Within PBEsol at r2SCAN's lattice, P on Ga's site in zinc-blende GaP (F-43m) (charge +2, Td symmetry) (remark: further local modes may be missing) is found to have a mean distance from P to 4 P neighbours (for the defect's P, 64-site cell, one k-point) of 2.258 Å.